[LDA] WTiSe2Te2 (space group P3m1): mean density of states in a window of roughly ±0.4 eV centred on EF = 0.456 states/eV per atom
[optB88-vdW] NbWMo2Se8 (space group #187), neutral W-on-Se antisite defect (W_Se) (site 4 of 4), simulation box of 36 atoms: mean density of states in a window of roughly ±0.4 eV centred on EF = 0.358 states/eV per atom